With r²SCAN+rVV10, we obtain for a surface Ru atom (bonded to 2 H and 9 Ru; level with the adsorbate-free surface's top heavy atom; one of 3 alike) beside reacted (3-aminopropyl)triethoxysilane (turned into C9H24NO3Si (with H from the slab, with no bond to the surface)) on Ru(0001) with one fcc-bound H atom per top-layer Ru atom (adsorbed at a surface density of 0.63 × 10¹⁴ per cm²) (remark: other products may be lower) a smallest bonded Ru–H distance of 1.87 Å, a max. Ru-H bond distance of 1.88 Å, a smallest bonded Ru–Ru distance of 2.60 Å and a length of the longest ruthenium–ruthenium bond of 2.72 Å.